Simulation summary

Sn2Au in C2/c, #15, point defect Al_{Sn}, substituted fraction x = 1/16
functional: GGA-PBEsol
density of states within about 0.4 eV of the Fermi energy: 0.422 states/eV per atom

SnV2 in I4/mmm, #139, (110) surface plane, 6.9 Å thin film
functional: r²SCAN
mean distance to the closest neighbouring atom: 2.526 Å
separation of the film's two opposite outermost atomic planes: 5.347 Å
min. internuclear distance: 2.398 Å

Co3IrNb2 in P63/mmc, #194, (10-10) surface plane, 8.2 Å thin film
functional: LDA
remark: doubtful: it includes the strain energy of another functional's geometry
surface energy: 3.1 J m⁻²

W2Ni5Fe in I4/mmm, #139
functional: GGA-PBEsol
enthalpy of formation: 0.0 eV atom⁻¹